First-principles data

## sapphire (Al2O3), P-on-Al substitution, charge -4, atom: Al with 3 O at 1.79 to 1.80 Å and 1 P at 2.23 Å, 2.2 Å from the defect
PBEsol ΔSCF on r2SCAN geometries results
remark: such values missed their lab check, which had only other elements
binding-energy shift of the Al 2p photoemission peak from its position in the defect-free material: -2.32 eV

## AlN, W-on-Al substitution, charge +3, atom: Al with 4 N at 1.86 to 2.02 Å, 3.2 Å from the defect
r2SCAN ΔSCF results
remark: such values missed their lab check, which had only other elements
binding-energy shift of the Al 2p photoemission peak from its position in the defect-free material: 1.68 eV
initial-state Al 2p binding-energy shift with respect to the pristine crystal: 1.71 eV
screening contribution to the Al 2p binding-energy shift with respect to the pristine crystal: -0.03 eV